Computed values

Calculations on an O atom (bonded to 3 Ga; 3.93 Å from the defect) at an O vacancy (charge +2; the missing O was bonded to 1 Ga and 2 Zn; nearest metals Zn at 2.2 Å, Ga at 2.3 Å, Zn at 2.5 Å, Zn at 3.1 Å and Ga at 3.7 Å) in low-density non-crystalline InGaZnO4 (mass density 5.53 g/cm³) with HSE06 on r²SCAN geometries (remark: such values missed their lab check; a learned potential made the glass) yield a ¹⁷O QCC (C_Q) of 4.77 MHz.